Calculated properties

Crystal & Space group & System & Theory & Result \\
\hline
CaAl2Ga2O7 & C2/c & random alloy & HSE06 & theoretical band gap including spin-orbit coupling 5.06 eV; theoretical band gap bowing parameter 0.38 eV \\
YTaN₂ & Pnma & - & r2SCAN & theoretical band gap including spin-orbit coupling 0.00 eV \\